Simulation summary

SrTeO3 (P1) | r2SCAN meta-GGA | formation energy: -2.06 eV per atom
ScOCl (scandium oxide chloride) (Cmcm) | r2SCAN meta-GGA | formation energy: -3.27 eV per atom [experiment: ScOCl (Pmmn): formation enthalpy -957.3 kJ/mol, or -3.307 eV/atom (298 K)]
ThAg2 (I4/mmm) | DFT (PBEsol) | formation energy: -0.07 eV per atom
wurtzite CdTe (P63mc) | r2SCAN meta-GGA | formation energy: -0.57 eV per atom [experiment: CdTe (F-43m): formation enthalpy -92.5 kJ/mol (single crystal, 298 K)]
NbReSi (P-62m) | r2SCAN meta-GGA | formation energy: -0.56 eV per atom
Al3AuRu2 (P4/mmm) | r2SCAN meta-GGA | formation energy: -0.69 eV per atom
Ag3KNa2P2 (R-3m) | r2SCAN meta-GGA | formation energy: -0.37 eV per atom
IrLiMg (P6_3/mmc) | DFT (PBEsol) | formation energy: -0.19 eV per atom
NaAl11O17 (P63/mmc) | HSE06 hybrid DFT | formation energy: -3.08 eV per atom
As2K2Pd (Cmcm) | r2SCAN meta-GGA | formation energy: -0.62 eV per atom
Cu3S2 (P-421m) | r2SCAN meta-GGA | formation energy: -0.27 eV per atom
CrP2V (P-6m2) | r2SCAN meta-GGA | formation energy: -0.61 eV per atom
ScCdAsSe (P3m1) | HSE06+D3 | formation energy: -1.09 eV per atom
LaRuSi (P4/nmm) | r2SCAN+rVV10 | formation energy: -0.84 eV per atom
HgMoTi2 (Fm-3m) | r2SCAN+rVV10 | formation energy: -0.08 eV per atom
Au2BrCl (Pmmn) | r2SCAN+rVV10 | formation energy: -0.14 eV per atom
Fe2N (diiron nitride) (Pnnm) | r2SCAN meta-GGA | formation energy: 0.00 eV per atom [experiment: Fe2N (phase not stated): formation enthalpy -3.762 kJ/mol, or -0.013 eV/atom (298 K)]
GeSe3Sn (Cmc2_1) | r2SCAN meta-GGA | formation energy: -0.31 eV per atom
HgPbPd3Se2 (R-3m) | r2SCAN meta-GGA | formation energy: -0.39 eV per atom
ScIrTe6 (R-3) | r2SCAN meta-GGA | formation energy: -0.40 eV per atom
CdH2Y2 (I4/mmm) | DFT-LDA | formation energy: -0.72 eV per atom
AlCLu (Cmcm) | r2SCAN meta-GGA | formation energy: -0.56 eV per atom
Sr2NF (strontium nitride fluoride) (I4_1/amd) | r2SCAN meta-GGA | formation energy: -2.06 eV per atom
AlRh2Sc (Fm-3m) | r2SCAN meta-GGA | formation energy: -1.16 eV per atom